Calculated properties

We ran DFT-r2SCAN on tetragonal TiZn<sub>2</sub>Sb [I-4m2] (lattice fixed to that of ZrZn<sub>2</sub>Sb) and found that its ρ(300 K) is 43.0 μΩ cm.

When trigonal ordered Ta<sub>0.5</sub>Nb<sub>0.5</sub>N [P31m] is calculated with DFT-PBEsol, the ρ(300 K) is 18.1 μΩ cm.

We ran DFT-PBEsol on orthorhombic HfVB<sub>4</sub> [Pmma] ((2,2) superlattice) and found that its ρ(300 K) is 25.4 μΩ cm.

When TaZr3Ga2 [Fmm2] is calculated with DFT-r2SCAN, the ρ(300 K) is 40.1 μΩ cm.

We ran DFT-PBEsol on rhombohedral Hf<sub>2</sub>AlC [R-3m] and found that its ρ(300 K) is 16.1 μΩ cm.

We ran DFT-PBEsol on tetragonal NbW<sub>2</sub>Pd<sub>3</sub> [P4/mmm] and found that its ρ(300 K) is 15.0 μΩ cm.

When rhombohedral LuZrN<sub>2</sub> [R-3m] is calculated with DFT-PBEsol, the ρ(300 K) is 12.0 μΩ cm.

We ran DFT-PBEsol on tetragonal Hf<sub>2</sub>SnSb<sub>3</sub> [P-4m2] and found that its ρ(300 K) is 31.1 μΩ cm.

When Pt2AgZn [P4/mmm] is calculated with DFT-r2SCAN, the ρ(300 K) is 3.5 μΩ cm.

We ran DFT-PBEsol on hexagonal Ti<sub>2</sub>MoC<sub>2</sub>Si [P6<sub>3</sub>mc] and found that its ρ(300 K) is 28.5 μΩ cm.

When tetragonal Ti<sub>2</sub>RhSi<sub>2</sub> [P4/mbm] is calculated with DFT-r2SCAN (remark: doubtful), the ρ(300 K) is 80.9 μΩ cm.

When tetragonal Nb<sub>2</sub>PtCu [I4/mmm] is calculated with DFT-r2SCAN, the ρ(300 K) is 13.8 μΩ cm.

When Sc4IrPd3 [P4/mmm] is calculated with DFT-PBEsol, the ρ(300 K) is 13.8 μΩ cm.

We ran DFT-PBEsol on hexagonal NbCuZn [P-6m2] (lattice fixed to that of NbIrZn) and found that its ρ(300 K) is 43.5 μΩ cm.

When hexagonal Pd<sub>6</sub>GeSi<sub>2</sub> [P-6] is calculated with DFT-r2SCAN, the ρ(300 K) is 20.3 μΩ cm.

We ran DFT-PBEsol on Zr2V2CN [P2/m] and found that its ρ(300 K) is 39.6 μΩ cm.

As measured, unstrained In (I4/mmm) has a resistivity of 8.33 μΩ cm (273 K, printed as conductivity). We ran DFT-PBEsol on bct In (uniaxial [001] strain of +2%) and found that its ρ(300 K) is 7.3 μΩ cm.

When hexagonal Y<sub>3</sub>CuAl<sub>3</sub>Ge<sub>2</sub> [P-62m] is calculated with DFT-PBEsol, the ρ(300 K) is 38.4 μΩ cm.

We ran DFT-r2SCAN on hexagonal Pd<sub>5</sub>Cu [P-62m] and found that its ρ(300 K) is 37.9 μΩ cm.

We ran DFT-PBEsol on tetragonal W<sub>2</sub>Si [I4/mcm] and found that its ρ(300 K) is 22.4 μΩ cm.

When tetragonal CaNiRuGe<sub>2</sub> [I-4m2] is calculated with DFT-PBEsol, the ρ(300 K) is 16.5 μΩ cm.

When rhombohedral Nb<sub>3</sub>Mo<sub>3</sub>AlSn [R3] is calculated with DFT-PBEsol (remark: doubtful), the ρ(300 K) is 139.5 μΩ cm.

When TiWCu [P4/nmm] is calculated with DFT-r2SCAN, the ρ(300 K) is 14.0 μΩ cm.

We ran DFT-r2SCAN on CaAg2GeSi [I4mm] and found that its ρ(300 K) is 10.2 μΩ cm.